First-principles data

[r²SCAN+rVV10] InGaZnO4 (amorphous, surface OH: 6.9 nm⁻²), band of the Ga-O stretch of OH bonded to Ga (mixed with the Al-C stretch of CH3 bonded to Al; the higher in wavenumber of 2 such; 2 modes per cell) at the reacting site after the step O-H* + O-AlMe2* → (O)2AlMe* + CH4 (earlier: AlMe3 monomer binds at O-H and loses Me as CH4), cell covering 1.2 square nanometres (remark: such values missed their lab check in r2SCAN+rVV10; one small patch, and a learned potential made the glass; noisy force constants; the product may have lower forms): harmonic vibrational frequency of the band's lowest mode = 693 cm⁻¹, max. harmonic freq. in the band = 705 cm⁻¹, harmonic infrared absorption frequency for surface-normal polarisation = 702 cm⁻¹, harmonic wavenumber for an electric field parallel to the surface = 695 cm⁻¹
[harmonic transition-state theory on rev-vdW-DF2] formation of Al(CH3)2* and H* from AlH(CH3)2* on the Al/Sc-terminated Al3Sc(111) slab at an initial coverage of 10.3 Sc* per nm², 1.16 nm² of surface per periodic cell (remark: this method missed its lab check on clean surfaces' barriers): log10 of the reactive sticking coefficient at 300 °C = 0.0